{"formula": "Sr4AgAuO4F2", "sg": "C2/m", "xc": "DFT-HSE06", "formation energy per atom [eV/atom]": -2.40}
{"formula": "BaPt2CuAgAu", "sg": "Cccm", "case": "1 + 1 superlattice", "xc": "PET-OMAD-S (machine-learned potential)", "volume [Å^3/atom]": 19.4}
{"formula": "Al2SeSCl2", "sg": "Pm", "xc": "rev-vdW-DF2", "conduction-band effective mass [mₑ]": 0.31}
{"formula": "CoIr2Si2", "sg": "P-3m1", "xc": "DFT-PBEsol", "second-order elastic constant C33 [GPa]": 437.7, "second-order elastic constant C44 [GPa]": 128.7, "Γ-point frequency of the computational cell's topmost phonon branch [cm-1]": 397.1, "isotropic Poisson ratio (VRH)": 0.300, "aggregate compressional wave velocity V_P [km s⁻¹]": 5.605, "transverse sound velocity v_t of the polycrystalline aggregate [km s⁻¹]": 2.995}
{"formula": "PdAg2Au2", "sg": "Pmmm", "case": "1/1 superlattice", "xc": "DFT-r2SCAN", "volume [Å^3/atom]": 16.8}
{"formula": "Pd2Pt2CoNi", "sg": "P21/m", "case": "2/2 superlattice", "xc": "DFT-r2SCAN", "net spin moment [Bohr magnetons per atom]": 0.75}
{"formula": "GdLuO3", "sg": "P3m1", "case": "1/1 superlattice", "xc": "r²SCAN+SOC", "net spin moment [Bohr magnetons per atom]": 1.40}
{"formula": "Ca2Pd2In", "sg": "Immm", "xc": "DFT-r2SCAN", "electronic density of states near the Fermi level (within about 0.4 eV) [states/eV per atom]": 0.514}
{"formula": "ScAlN2", "sg": "Pmc21", "xc": "DFT-r2SCAN", "remark": "doubtful: it relaxed to a cell whose proportions differ from the given one's by over 8%", "conduction-band effective mass [mₑ]": 2.54}
{"formula": "Co4Al4GaGe", "sg": "P-3m1", "case": "1 + 1 superlattice", "xc": "rSCAN", "calculated band-gap energy [eV]": 0.00}
{"formula": "wurtzite-derived Mg2SbN3", "sg": "Cmc21", "xc": "PET-OMat-S (machine-learned potential)", "formation energy per atom [eV/atom]": -0.42}
{"formula": "Ta3Nb3GaPt", "sg": "R3", "case": "1/1 superlattice", "xc": "PET-OMAD-S (machine-learned potential)", "bulk modulus K [GPa]": 184}
{"formula": "RbTlF2", "sg": "Amm2", "case": "3/3 superlattice", "xc": "OFR2", "remark": "doubtful: it includes the strain energy of another functional's geometry", "formation energy per atom [eV/atom]": -2.13}
{"formula": "MgAs2", "sg": "I4122", "xc": "DFT (LDA)", "remark": "doubtful: it includes the strain energy of another functional's geometry", "formation energy per atom [eV/atom]": -0.31}
{"formula": "HfCo4Zn", "sg": "F-43m", "xc": "DFT-PBEsol", "remark": "doubtful", "net spin moment [Bohr magnetons per atom]": 0.46}
{"formula": "Sr2Y2Cu2SeSTe4", "sg": "Amm2", "xc": "sX-LDA", "calculated band-gap energy [eV]": 1.08}